Computed values

At the r²SCAN+U level, a neutral O vacancy in Sr6YFe(BO3)6 [R-3] (site 18f at 0.05 0.16 0.39, O-rich) shows a defect formation enthalpy ΔHf of 4.6 eV.